DFT-PBEsol predicts that CaCoNiSb₂ [I-4m2] has a DOS near E_F (about ±0.2 eV) of 0.817 states/eV per atom, a spin polarization ratio near the Fermi energy of -29.55 % and a maximum site-projected spin moment of 0.531 Bohr magnetons.

DFT (LDA) gives Mn₂SnMoO₇ [Cm] ((001) in-plane biaxial strain of +2%) a maximum site-projected spin moment of 4.215 Bohr magnetons, an energy difference ΔE with respect to the unstrained lattice of 4.590 meV per atom and a half-trace of the in-plane stress tensor (compression negative) of 2.882 GPa.

DFT-PBEsol predicts that SiWO5 [Pm] (+1.5% biaxial strain in the (001) plane) has a length of lattice vector a of 5.079 angstrom, a lattice constant b of 3.308 angstrom, a c of 6.242 angstrom, a mass density of 4.993 g/cm^3, a mean nearest-neighbor separation of 1.742 angstrom and a min. O–1NN distance of 1.664 angstrom.

DFT-PBEsol gives Ti₂CrCN₂ [P-3m1] a length of lattice vector a of 2.990 angstrom, a c of 7.133 angstrom, a mass density of 5.647 g/cm^3, a mean nearest-neighbor separation of 2.085 angstrom, a min. N–1NN distance of 2.053 angstrom and a maximum first-shell N–neighbour separation r_max of 2.114 angstrom.

DFT (r2SCAN) predicts that ZnInAlO₄ [Imma] (-1.5% [010] uniaxial strain) has a length of lattice vector a of 5.910 angstrom, a lattice constant b of 6.029 angstrom, a c of 8.636 angstrom, a mass density of 5.854 g/cm^3, a mean nearest-neighbor separation of 1.968 angstrom and a min. O–1NN distance of 1.912 angstrom.

DFT-PBEsol gives a 2D sheet of ordered Hf₀.₇₅Zr₀.₂₅SeTe (biaxial strain ε_∥ = +1.5%) a VBM depth below vacuum of 4.87 eV.

DFT-PBE predicts that CdZn₅O₆ [P3m1] (at 4 GPa) has a calculated minimum direct band gap of 0.211 eV.

rev-vdW-DF2 predicts that WNbP₂Cl₂ [P-6m2] has a ΔH_f of -0.11 eV/atom.